DFT results

PBE run on Ir2SiB2 in #139, (001)-oriented surface finished: work function φ = 4.71 eV
r2SCAN+rVV10 run on Pt3Tl in Pm-3m, (110) surface finished: work function φ = 4.61 eV
r²SCAN run on Pd2CaNaP2 in #26, (010)-oriented surface finished: work function φ = 3.72 eV
PBE run on Ba5Si3 in #140, (001)-oriented surface finished: work function φ = 2.94 eV